Formula & Space group & System & Functional & Result \\
\hline
UIr$_3$ & No. 221 & - & HSE06 & density of states within about 0.2 eV of the Fermi level 0.679 states/eV per atom; mean Fermi velocity 3.670 10⁵ m/s; shear modulus (Hill average) 153.6 GPa; Young's modulus (Hill average) 396.3 GPa; elastic constant C11 511.1 GPa; elastic constant C12 216.1 GPa \\
Li$_2$AuSb & No. 216 & uniaxial [110] strain of +0.75% & PBEsol & density of states within about 0.2 eV of the Fermi level 0.085 states/eV per atom; energy relative to the unstrained cell 0.119 meV/atom; uniaxial stress, positive in tension 0.381 GPa \\
V2P & I4/mcm & - & WC & density of states within about 0.2 eV of the Fermi level 1.001 states/eV per atom \\
InGaAlP$_3$ & No. 107 & - & r2SCAN-L & density of states within about 0.2 eV of the Fermi level 0.281 states/eV per atom \\